First-principles data

According to DFT-HSE06, the Mg$_2$STe (11-20) surface [R3m] (12.8 Å film) has a surface energy γ of 0.3 J/m².
At the r2SCAN+SOC level, the (11-20) surface of LaGa2Ge2 [P-3m1] (8.8 Å film) (remark: doubtful: it includes the strain energy of another functional's geometry) shows a surface energy γ of 0.8 J/m².